Cs3CuO3 (C2/m) by r2SCAN+rVV10 -> volume 22.4 Å³/atom